First-principles data

When a single Ru_Si substitution 5.4 Å below the Si-terminated (021) surface of C49-TiSi2 (b the longest axis and a the shortest) is calculated with rev-vdW-DF2 (remark: this method missed its lab check on pure metals; the real surface would probably be partly covered by its own adatoms), the reaction energy ΔE for host + Ru(s) → Ru-substituted host + Si(s) is 1.26 eV.
We ran LDA on r2SCAN+rVV10 geometries on a free-standing (110) film of 6 cation layers cut from tetragonal (P42/nmc) Hf0.5Zr0.5O2 (indexed on a 3.6 × 3.6 × 5.2 Å cell, Hf and Zr in alternate planes, with 1 × (O added as a peroxide) on each face per 26 Å² cell) (remark: not checked against measurements; the bare film is only metastable; it may have no barrier to the lower form; only metastable) and found that its reaction energy per O added to the bare film as a peroxide from O2 (negative if favourable) is -0.583 eV.
When an O atom (bonded to 1 In and 2 Ga; 2.79 Å from the defect) at interstitial H (charge -1; as a hydroxyl; nearest metals Ga at 2.3 Å, Ga at 2.5 Å, Ga at 2.6 Å, Zn at 2.6 Å and In at 2.6 Å) in amorphous In-Ga-Zn oxide (In:Ga:Zn = 2:1:2) is calculated with r²SCAN (remark: not checked against measurements; a learned potential made the glass; metals trap two of the electrons, and in HSE06 such forms are almost never as stable as charge +1; includes a lasting rearrangement of the glass; without the cell's charged background, about 0.2 eV higher per unit of positive charge; with the core hole its sign may differ), the O 1s binding energy shift in the initial-state approximation, relative to the O mean in the pristine film is -0.09 eV and the initial-state ΔBE(O 1s) vs. the same atom without the defect is -0.15 eV.
When an O vacancy with 2 N in place of 2 O beside it near the interface of amorphous HfO2 on amorphous In3GaZn2O8 (0.5 Å into the amorphous In3GaZn2O8 from interface 1) is calculated with TASK (remark: one site in one model; the glass itself may hold the carrier; involves a charge at which two N have bonded as N2 or its anion; the defect moves or rebonds away from this site; the same calculation in HSE06 missed its lab check), the +5/-2 trap level above the valence band edge of amorphous In3GaZn2O8 is 1.47 eV.
When a near-interface O vacancy in a-SiO2/β-Ga2O3(-201) (1.2 Å into the β-Ga2O3 from interface 2, at a site bonded to 3 Ga + 1 Si) is calculated with HSE06 (remark: one site in one model), the net spin magnetic moment in charge state +1 is 1 μB, the d_min(Ga–Ga) across the vacancy, q = +1 is 3.25 Å and the largest atomic Hirshfeld spin population, on Si, charge state +1 is 0.52 μB.
We ran r2SCAN+rVV10 on an unsupported (101) nanosheet comprising 6 cationic layers of t-HfO2 (P42/nmc) (indexed on a 3.6 × 3.6 × 5.2 Å cell, with 2 H2O taken up on each face, doped with 2 N for O and 1 O vacancy per 45 Å² cell, dopants in the second cation layer at the face with the lower vacuum level before doping) (remark: not checked against measurements; includes the doped film's leaving its phase) and found that its mean cation coordination number of N is 4, its mean N bond distance is 2.110 Å, its average Bader charge on the nitrogen atoms is -1.67 e, its shortest distance from O vacancy to N is 3.52 Å, its N–N NN distance is 2.72 Å and its change in bond vectors far from the dopant atoms (mean) is 0.25 Å.
We ran r²SCAN on dissolved Na in Ru2Al3 (I4/mmm) (rich limits set by the pure elements or spontaneous vacancies, ignoring other compounds) (remark: this method missed its lab check; this route is in doubt) and found that its Q (V_Ru mechanism, equilibrium, Ru-rich, from the most stable site) is 6.40 eV, its equilibrium activation energy for diffusion by the Al vacancy mechanism, relative to its most stable site (Ru-rich limit) is 3.05 eV, its equilibrium activation energy for diffusion by the Ru vacancy mechanism, relative to its most stable site (Al-rich limit) is 3.37 eV and its Q (V_Al mechanism, equilibrium, Al-rich, from the most stable site) is 6.40 eV.
We ran r2SCAN+rVV10 on a loss peak (mostly the O-H stretch of OH bonded to Hf and Si) in the infrared difference spectrum (after less before, reacting groups only, field normal to the surface, 20 cm-1 line width) of the step O-Hf(OMe)3* → O-HfH(OMe)2* + H2C=O (earlier: Hf(OMe)4 monomer binds at O-H and loses OMe as MeOH) on α-cristobalite SiO2(101) surface with 4.9 single silanol groups per nm² (cell area 1.6 nm²) (remark: not checked against measurements; the product may have lower forms) and found that its decrease in IR intensity per cell (single-line equivalent, matched by peak height) is 13 km/mol.
We ran PBEsol on a single Pd adatom at a densely packed step edge of Au(100) (remark: the same calculation in r2SCAN+rVV10 missed its lab check on metal adatoms) and found that its energy change on adsorbing a free atom at the step's foot (negative if bound) is -3.967 eV.
We ran harmonic transition-state theory on RPBE//rev-vdW-DF2 on the reaction Al(N(CH3)2)2I* → Al(N(CH3)2)2* + I* on Al/Cu-terminated θ-CuAl2(101) and found that its log10(k1/s⁻¹), forward step, T = 200 °C is 8.2, its log10(k1/s⁻¹), forward step, T = 300 °C is 9.1, its log10(k1/s⁻¹), forward step, T = 400 °C is 9.7, its log10 of the backward rate constant in site⁻¹ s⁻¹ at 300 °C and unit coverages is 9.5 and its log10 of the reactive sticking coefficient at 300 °C is -3.9.
We ran optB88-vdW//rev-vdW-DF2 on Si2H6* + F* → SiH3SiH2* + HF* on Si-terminated Mo3Si(110) with a F precoverage of 14.8 per nm² (surface cell area 1.35 nm²) (remark: the same calculation in rev-vdW-DF2 missed its lab check on clean surfaces' barriers; the surface itself rearranges; the layer rearranges into a lower form than its reference; it may split as it lands; the layer has a lower arrangement that the search missed; the barrier may be too high, as the path starts above the reactants' lowest state; the layer rearranges into a higher form than its reference, and a lower one may exist; may include a further rebuilding of the surface) and found that its E_act vs. separately adsorbed reactants is 2.25 eV.
When interstitial H in amorphous Ga-Zn oxide (Ga:Zn = 1:5) is calculated with r2SCAN + transition-state theory (remark: a learned potential made the glass; the activation energy is too high, to judge by measurements), the standard deviation over samples of the activation energy of the defect's diffusivity at charge +1, 100 to 400 °C is 0.22 eV.